DFT results

1. monoclinic Sn4Ni3 [C2/m, no. 12]: r2SCAN meta-GGA (remark: not checked against measurements) Ni s-orbital share of the PDOS at EF 2 %, Ni-p fraction of the projected DOS at the Fermi energy 3 %, Ni d contribution to the projected density of states at the Fermi level 43 %, Sn s-orbital share of the PDOS at EF 8 %, Sn-p fraction of the projected DOS at the Fermi energy 43 %, Sn d contribution to the projected density of states at the Fermi level 1 %